At the r2SCAN+rVV10 level, Cs4 Se7 Si4 Te3 (space group No. 198) (temperature: 150) shows a lattice thermal conductivity along the most conductive direction at 150 K (BTE, r2SCAN) of 0.22 W/mK, a directionally averaged lattice thermal conductivity κ_l at 150 K for a monoisotopic composition (Peierls–Boltzmann equation, r2SCAN) of 0.23 W/mK, a proportion of heat-carrying phonon scattering due to four-phonon interactions in an r2SCAN BTE calculation at 150 K of 8.0 %, a phonon mean free path at 50% cumulative lattice thermal conductivity at 150 K (BTE, r2SCAN) of 13.8 nm, a r2SCAN-BTE κ_l ∥ a at 150 K of 0.22 W/mK and a lattice thermal conductivity along the b axis at 150 K (BTE, r2SCAN) of 0.22 W/mK.